First-principles data

DFT-r2SCAN predicts that ScB3O6 [P63/m] has a calculated density of 2.23 g cm⁻³, a signed distance to the hull of all other phases (positive above) of 68 meV atom⁻¹ and an energy of cohesion of 6.81 eV atom⁻¹.

r2SCAN+D4 gives N2S5O7 [P1, triclinic] (no spin) a calculated density of 2.11 g cm⁻³.

DFT-PBE predicts that MnCaLi3N3 [R-3, rhombohedral] has a calculated density of 3.00 g cm⁻³, a signed distance to the hull of all other phases (positive above) of -33 meV atom⁻¹ and an energy of cohesion of 3.99 eV atom⁻¹.

r2SCAN+D4 gives GeHCl2F [P21/c, monoclinic] a calculated density of 2.55 g cm⁻³ and a signed distance to the hull of all other phases (positive above) of 17 meV atom⁻¹.

r2SCAN+rVV10 gives LiInTeSe [I212121] a calculated density of 4.69 g cm⁻³, a signed distance to the hull of all other phases (positive above) of 10 meV atom⁻¹ and an energy of cohesion of 3.25 eV atom⁻¹.

DFT-r2SCAN predicts that delafossite silver indium oxide [R-3m, rhombohedral] has a calculated density of 7.17 g cm⁻³, a signed distance to the hull of all other phases (positive above) of -31 meV atom⁻¹ and an energy of cohesion of 3.98 eV atom⁻¹.

DFT-r2SCAN gives SnHfBa2O6 [I4/mmm, tetragonal] a calculated density of 7.74 g cm⁻³, a signed distance to the hull of all other phases (positive above) of -6 meV atom⁻¹ and an energy of cohesion of 6.15 eV atom⁻¹.

DFT-r2SCAN predicts that Pd5SrAs3 [Cmcm, orthorhombic] has a calculated density of 8.42 g cm⁻³, an energy of cohesion of 4.07 eV atom⁻¹ and a density of states at the Fermi level of 0.375 per eV per atom.